| formula | space group | method | net magnetic moment μ [μB/atom] |
|---|---|---|---|
| Ba1 Ge3 O9 Sr2 | P-1, #2 | HSE06 hybrid DFT | 0.00 |